Computed values

Formula, System, Theory, Remark, M_frag (atomic spheres) at 53.04 fs [μ_B], M_frag (atomic spheres) at 155.04 fs [μ_B], M_frag (atomic spheres) at 371.03 fs [μ_B], M_frag (atomic spheres) at 572.03 fs [μ_B]
"initially bare monoclinic HfO2(-111), then modified (O replaced by 2 Cl: 5.3 per nm²)", "recoil ejection of HfCl3 from the surface, kick along the outward normal to the group HfCl3 as a whole, which has 3 Hf-Cl bonds to the surface and whose Hf lies 1.59 Å below the highest atom, 1.31 nm² cell at 0 K, one trajectory after a recoil of 1.694 eV, the departing fragment being the kicked atoms with any ligands that hung on them, less any that have broken away", r²SCAN molecular dynamics, "may be off, as the trajectory didn't conserve energy well", 0.00, 0.00, 0.00, 0.00